* AgBa2N (R3m): DFT-PBEsol (remark: doubtful) direction-averaged hole mass m_h (harmonic mean) 0.708 m₀
* Bi2PbS4 (R-3m): DFT (LDA) direction-averaged hole mass m_h (harmonic mean) 0.256 m₀